Computed values

GGA-PBE run on fluorite-type cobalt disilicide (Fm-3m, cubic) finished: density of states within about 0.2 eV of the Fermi energy = 0.339 states/eV per atom, average band velocity magnitude at E_F = 7.524 10⁵ m/s
rev-vdW-DF2 run on WMoN2 (Imm2), (100) surface, 5.7 Å film (remark: doubtful) finished: density of states within about 0.2 eV of the Fermi energy = 0.385 states/eV per atom
GGA-PBEsol run on AlCu intermetallic (P4/mmm, tetragonal), (110) face, slab thickness = 11.8 Å finished: density of states within about 0.2 eV of the Fermi energy = 0.345 states/eV per atom
PBE+D3 run on ordered Ga0.5Al0.5(10-10) surface (R-3m, rhombohedral), slab thickness = 10.1 Å (remark: doubtful) finished: density of states within about 0.2 eV of the Fermi energy = 0.348 states/eV per atom
revPBE+D3(BJ) run on CaBi2 intermetallic (Cmcm, orthorhombic), (001) face, slab thickness = 9.0 Å finished: density of states within about 0.2 eV of the Fermi energy = 0.447 states/eV per atom
WC run on TiRe intermetallic, (010) slab, ~9 Å thick ({110} of the parent cubic lattice), outermost Ti replaced by Hf finished: density of states within about 0.2 eV of the Fermi energy = 1.069 states/eV per atom
GGA-PBEsol run on CoCu intermetallic (Pmmn, orthorhombic), (001) face, slab thickness = 20.1 Å finished: density of states within about 0.2 eV of the Fermi energy = 0.899 states/eV per atom, spin polarisation near the Fermi level = -65.43 %, highest spin magnetic moment among all atomic sites = 1.653 μ_B
GGA-PBE run on TaWSi4 (Cmmm), (010) surface, 11.9 Å film finished: density of states within about 0.2 eV of the Fermi energy = 0.428 states/eV per atom
GGA-PBE run on D022-TiGa3(100) surface, slab thickness = 7.5 Å finished: density of states within about 0.2 eV of the Fermi energy = 0.714 states/eV per atom
r²SCAN run on hafnium vanadium oxide HfVO4, (010) slab, approximately 13 Å in thickness, {110}-oriented with respect to the parent tetragonal axes finished: density of states within about 0.2 eV of the Fermi energy = 0.172 states/eV per atom, spin polarisation near the Fermi level = 100 %, highest spin magnetic moment among all atomic sites = 0.903 μ_B
r²SCAN run on Heusler LiPd2Ga finished: density of states within about 0.2 eV of the Fermi energy = 0.419 states/eV per atom, average band velocity magnitude at E_F = 6.658 10⁵ m/s
GGA-PBEsol run on CoCu4 intermetallic (C2/m, monoclinic), (100) face, slab thickness = 11.0 Å finished: density of states within about 0.2 eV of the Fermi energy = 0.817 states/eV per atom, spin polarisation near the Fermi level = -55.97 %, highest spin magnetic moment among all atomic sites = 1.566 μ_B